Calculated properties

Compound  Functional  Remark  ΔH‡ (298 K), one step, relative to separated reactants [kJ/mol]  ΔG‡ (298 K, 1 bar), one step, relative to separated reactants [kJ/mol]  ΔG‡ (500 K, 1 bar), one step, relative to separated reactants [kJ/mol]  ΔG‡ (700 K, 1 bar), one step, relative to separated reactants [kJ/mol]
gas-phase reaction SiMe(NMe2)3 + H2O → Si(NMe2)3(OH) + CH4  ωB97M-V//PBE0-D3(BJ)  not checked against measurements; the barrier from the reactants' complex may be much higher  195.1  248  283  316